- O6 Pd1 Pt1 Te1 in P$\bar{3}$1c, #163: DFT (r2SCAN) rms displacement at 298 K (Pd, c) 0.069 Å, rms displacement at 298 K (Pd, perpendicular to c) 0.064 Å, rms displacement at 298 K (Pt, c) 0.064 Å, rms displacement at 298 K (Pt, perpendicular to c) 0.049 Å, rms displacement at 298 K (Te, c) 0.065 Å, rms displacement at 298 K (Te, perpendicular to c) 0.051 Å